DFT results

loss of one H atom from adsorbed MoHF5 to the Mo(110) surface, leaving MoF5* and H*
functional: RPBE//rev-vdW-DF2
remark: the saddle is mainly another motion than the bond's breaking
activation energy from the adsorbed reactant: 0.47 eV

decomposition of surface-bound RuH2(PF3)4 to surface-bound RuH(PF3)4 and H on Al-terminated RuAl(100) bearing an H precoverage of 13.6 per nm², A = 1.61 nm²
functional: rev-vdW-DF2
remark: this method missed its lab check on clean surfaces' barriers; an adsorbed state may be short-lived; it may split as it lands; only an estimate, as no saddle converged
activation energy from the adsorbed reactant: 0.06 eV

AlI3* → AlI2* + I* on Al/Co-terminated CoAl(110) with 3.3 preadsorbed PF3 per nm², A = 0.91 nm²
functional: rev-vdW-DF2
remark: this method missed its lab check on clean surfaces' barriers; an adsorbed state may be short-lived; the layer rearranges into a higher form than its reference, and a lower one may exist
activation energy from the adsorbed reactant: 0.29 eV

the reaction Zn(C2H5)2* → Zn(C2H5)* + C2H5* on Ir(111) precovered with 1.9 hfac per nm², 1.61 nm² cell, hfac: hexafluoroacetylacetonate
functional: r2SCAN+rVV10//rev-vdW-DF2
remark: the same calculation in rev-vdW-DF2 missed its lab check on clean surfaces' barriers; further bonds break past the saddle
activation energy from the adsorbed reactant: 0.04 eV
energy of the activated complex relative to the reactant in the gas phase: -2.55 eV

the reaction NH* → H* + N* on Rh(100)
functional: rev-vdW-DF2
remark: this method missed its lab check
activation energy from the adsorbed reactant: 1.38 eV

the reaction Al(C2H5)3Cl* → Al(C2H5)3* + Cl* on Al-terminated NiAl(100)
functional: rev-vdW-DF2
remark: this method missed its lab check
activation energy from the adsorbed reactant: 0.63 eV

elementary step *CH3C(O)2CHC(CH3)O → *acac + *O over Pt(111), acac: acetylacetonate
functional: r2SCAN+rVV10//rev-vdW-DF2
remark: the same calculation in rev-vdW-DF2 missed its lab check
activation energy from the adsorbed reactant: 0.74 eV

reaction Ru(C2H5)Cp(CO)2* → RuCp(CO)2* + C2H5* on Ru(10-15) precovered with 8.9 O per nm², A = 1.69 nm²
functional: RPBE//rev-vdW-DF2
remark: the layer rearranges into a higher form than its reference, and a lower one may exist; the layer has a lower arrangement that the search missed; the program warned about an electronic state; the search may have missed a lower arrangement of the layer
activation energy from the adsorbed reactant: 1.25 eV